With rev-vdW-DF2, we obtain for substitutional Te on the S sublattice next to an adjacent V_S in the same S sublayer of unsupported monolayer 2H-WS2 (remark: not checked against measurements) a charge-neutral formation energy, solid Te and α-S references of 4.23 eV.